Calculated properties

monoclinic Mo$_4$W$_5$Ta$_3$ (space group C2/m, No. 12), (40$\bar{1}$) slab | DFT (r2SCAN) | WF: 4.68 eV
cubic PtReHf$_2$ (space group Fm$\bar{3}$m, No. 225), (211) slab | DFT (r2SCAN) | WF: 3.83 eV
tetragonal Tc$_2$V$_2$Ti (space group I4/mmm, No. 139), (116) slab | DFT (r2SCAN) | WF: 3.79 eV
half-Heusler NiMgSb, (110) slab, no spin | r²SCAN+rVV10 | WF: 4.31 eV
trigonal Zr$_2$BaN$_3$ (space group P$\bar{3}$m1, No. 164), (01$\bar{1}$2) slab | DFT (r2SCAN) | WF: 1.61 eV
tetragonal Ga$_4$Co$_3$La (space group P4/mmm, No. 123), (102) slab | DFT (r2SCAN) | WF: 3.95 eV
tetragonal Al$_3$Ir$_4$Li (space group I4/mmm, No. 139), (116) slab | r²SCAN+rVV10 | WF: 4.59 eV
tetragonal Zn$_2$CuNi (space group P4/mmm, No. 123), (102) slab, no spin | DFT (r2SCAN) | WF: 4.81 eV